DFT results

Crystal	Space group	Case	Functional	Remark	Result
Si(111), with one H on each top Si atom	-	etch step (*Si)SiHCl2 + H2O(g) → *SiH + SiHCl2(OH)(g) (H2O breaking the last Si-Si back bond), 1.15 nm² cell	HSE06-D3(BJ)//r²SCAN+rVV10	not checked against measurements	energy of adsorption before reaction (negative = favourable) -0.19 eV; energy of the separated products relative to the separated reactants -0.43 eV; adsorbed product complex energy with respect to the isolated reactants -0.71 eV; E_des of the gaseous product 0.28 eV
W_1 on Ta(110)	-	without surface reaction	r²SCAN+rVV10	this method missed its lab check	E_bind vs. free atom (> 0 if bound) 6.49 eV
a-InGaZnO4 (low density, 5.24 g/cc)	-	In atom (with a share of the trapped electrons; neighbours O at 2.06, 2.11 and 2.13 Å; nearest metal In at 2.86 Å; 5.0 Å from the defect) at interstitial H (charge -1; as a hydroxyl; nearest metals Zn at 2.4 Å, In at 2.6 Å, In at 3.0 Å, Ga at 3.2 Å and Ga at 3.2 Å)	LAK on r²SCAN geometries	such values missed their lab check, which had only other elements; a learned potential made the glass; metals trap two of the electrons, and in HSE06 such forms are almost never as stable as charge +1; includes a lasting rearrangement of the glass	C_Q(¹¹⁵In) 299 MHz; asymmetry parameter η of the electric field gradient tensor 0.59
wurtzite GaN	P63mc	As on N's site next to interstitial H, charge -1, Cs symmetry, local vibrational mode: the 2nd highest of 3	r²SCAN	-	kinetic energy distribution (KED) fraction for the H atom in the defect 0.95; angle between the c axis and the displacement of the defect H atom 89 degrees
a-InGaZnO (In:Ga:Zn = 2:1:1)	-	In atom (bonded to 5 O; to 6 O without the defect; 2.78 Å from the defect) at interstitial H (charge -1; as H on metal; nearest metals In at 1.8 Å, Zn at 2.0 Å, In at 2.8 Å, In at 2.9 Å and Ga at 2.9 Å)	LAK on r²SCAN geometries	such values missed their lab check, which had only other elements; a learned potential made the glass; usually not the lowest form at this charge	C_Q(¹¹⁵In) 179 MHz
gas-phase dissociation AgMe → Ag + CH3	-	-	ωB97M-V//ωB97X-D3(BJ)	not checked against measurements	BDE(0 K) 1.87 eV
a 5-layer stack of WSe2 in AbA BcB AbA BcB CaC stacking	-	sites lettered from the bottom, anions in capitals	HSE06 on r²SCAN+rVV10 geometries	not checked against measurements	calculated VBM–CBM gap 1.6 eV
the gas-phase dissociative electron attachment e⁻ + OSiMe3 → Si(O)Me2⁻ + CH3	-	parent molecule: trimethylsiloxyl radical	B2GP-PLYP-D3(BJ)//ωB97X-D3(BJ)	not checked against measurements	Eth (thermochemical, 0 K) 0.63 eV
cobalt aluminide	Pm-3m, no. 221	B bound to the Co vacancy, B adjacent to 8 Al and 6 Co, including the cost of creating the vacancy, alpha-rhombohedral boron as B source, elemental reservoir for the removed Co	RPBE on rescaled r²SCAN geometries	not checked against measurements; run without spin, though r2SCAN would give the crystal moments	heat of solution without zero-point correction 2.90 eV
B2 LuZn	Pm-3m, no. 221	geometry optimized at the r²SCAN level	LAK	-	ballistic conductance per unit area across the (001) plane 0.615 ×10¹⁵ S/m²; ballistic conductance per unit area across the (110) plane 0.697 ×10¹⁵ S/m²; ballistic conductance per unit area across the (111) plane 0.714 ×10¹⁵ S/m²
(100) germanium with a 2×1 dimer reconstruction and every dimer atom singly H-terminated	-	etch step (*Ge)GeF3 + HF(g) + HF(g) → *GeH + GeF4(g) + HF(g) (HF breaking the last Ge-Ge back bond, with a second HF as the proton's relay; once the site has reacted with 2 HF), computational cell spanning 1.28 nm² in the surface plane	rev-vdW-DF2//r²SCAN+rVV10	r2SCAN+rVV10 missed its lab check on barriers; a barrierless path may exist; a better way to the gas may need less; other bonds change too; the products lie above the transition state; the saddle covers only part of the step	effective activation energy Ea,eff (largest rise from any state to any subsequent state, desorption included) 2.24 eV
baddeleyite (zirconium dioxide)	-	V_Zr center, charge -1, spin 1/2, about C1 symmetry, nucleus: O with 3 Zr at 2.06 to 2.11 Å, 2.89 Å from the atom with the most spin	r²SCAN on HSE06 geometries	the state is in doubt	¹⁷O quadrupole coupling constant 0.79 MHz; site spin magnetisation (Voronoi-cell integration) 0.016 electrons